Simulation summary

We ran r²SCAN on monoclinic Ta2AlYO8 (space group #3) and found that its electron effective mass is 2.17 m_e. We ran r²SCAN on tetragonal Al2SSe2 (space group #109) and found that its electron effective mass is 0.41 m_e. When cubic GeHfO3 (space group #221) (pressurized to 9 GPa) is calculated with BLYP, the electron effective mass is 0.29 m_e. When rhombohedral Zn5Hg2S5Se2 (space group #160) ((0001) in-plane biaxial strain of +1.6%, no out-of-plane cell relaxation) is calculated with r²SCAN, the electron effective mass is 0.12 m_e. We ran HSE on Pb3CdTe4 (space group R-3m) and found that its electron effective mass is 0.14 m_e. We ran GGA-PBEsol on Ba2Ca2PBiS (space group I4mm) and found that its electron effective mass is 0.16 m_e. We ran mBJ on trigonal Bi2CaO6 (space group #162) (biaxial ε_∥ = -1%, (10-10) plane) and found that its electron effective mass is 0.56 m_e. We ran r2SCAN+D3(BJ) on triclinic C3H6N8 (space group #2) (pressurized to 3 GPa) and found that its electron effective mass is 4.36 m_e. We ran LDA on tetragonal AlNa2H5 (space group #123) (biaxial ε_∥ = +1.2%, (110) plane) and found that its electron effective mass is 0.42 m_e. When monoclinic ordered Hf0.5Zr0.5Mo2O8 (space group #5) ((001) in-plane biaxial strain of +1%, no out-of-plane cell relaxation) is calculated with vdW-DF2, the electron effective mass is 1.70 m_e. When rhombohedral Cs3TeO3F3 (space group #146) is calculated with GAM, the electron effective mass is 0.68 m_e. When RbLiWO4 (space group P31c) is calculated with r²SCAN, the electron effective mass is 0.64 m_e. When orthorhombic In3RbI4 (space group #65) is calculated with r²SCAN (remark: doubtful), the electron effective mass is 0.32 m_e. When monoclinic Zn2MgCl6 (space group #12) (biaxial ε_∥ = -0.75%, (001) plane) is calculated with HSE, the electron effective mass is 0.41 m_e. We ran HSE12 on monoclinic C2H6Zn (space group #14) (remark: doubtful) and found that its electron effective mass is 1.30 m_e. When monoclinic ordered Au2HfSe2.5S0.5 (space group #6) is calculated with TASK, the electron effective mass is 0.25 m_e. When fluorite CaF2 (biaxial ε_∥ = -1.5%, (110) plane) is calculated with GGA-PBEsol, the electron effective mass is 0.55 m_e. When orthorhombic Al5GaSbAs5 (space group #25) (+1.5% shear deformation between [100] and [010]) is calculated with PBEsol+D3(BJ), the electron effective mass is 0.19 m_e. We ran AM05 on rhombohedral InCaCl3 (space group #160) and found that its electron effective mass is 0.67 m_e. We ran GLLB-SC on Zn4S2SeTe (space group P3m1) (-2% uniaxial strain along [0001]) and found that its electron effective mass is 0.17 m_e. We ran HSE on triclinic AlAgHBr3 (space group #1) and found that its electron effective mass is 1.32 m_e. We ran HSE on tetragonal GeS2 (space group #122) (biaxial ε_∥ = +2%, (100) plane) and found that its electron effective mass is 0.51 m_e. We ran PBEsol+D3 on rhombohedral HgRb2Cs2Sb2 (space group #166) (biaxial ε_∥ = +1%, (0001) plane) and found that its electron effective mass is 0.26 m_e. We ran GGA-PBEsol on tetragonal ordered Mg0.5Hg0.5SiP2 (space group #82) and found that its electron effective mass is 0.27 m_e. We ran r²SCAN on Hg2Pb2SSe3 (space group P3m1) and found that its electron effective mass is 0.10 m_e. We ran rVV10 on monoclinic C6HI2N3O6 (space group #5) (remark: doubtful) and found that its electron effective mass is 3.44 m_e. We ran vdW-DF on monoclinic ordered Cd0.8Mg0.2S0.2Te0.8 (space group #8) and found that its electron effective mass is 0.08 m_e. When tetragonal GaAgS2 is calculated with GGA-PBEsol, the electron effective mass is 0.13 m_e. When CdTiSeO6 (space group P-31c) is calculated with OFR2, the electron effective mass is 0.52 m_e. We ran HSE06+D3(BJ) on monoclinic C7H8S (space group #4) (biaxial ε_∥ = +1.2%, (010) plane) and found that its electron effective mass is 1.28 m_e. We ran rVV10 on monoclinic BiLaH2I4 (space group #12) and found that its electron effective mass is 0.51 m_e. We ran r²SCAN on rhombohedral Ti2ScNaO6 (space group #146) (remark: doubtful) and found that its electron effective mass is 1.64 m_e.